Computed values

Formula  Symmetry  System  Method  Remark  Formation energy from the elements [eV per atom]
ordered BaZr0.5Ti0.5O3  P4/mmm, no. 123  started as P4/mmm  GGA-PBE  -  -3.2
MoReTe4  P-6m2, no. 187  -  GGA-PBE  doubtful: it includes the strain energy of another functional's geometry  0.1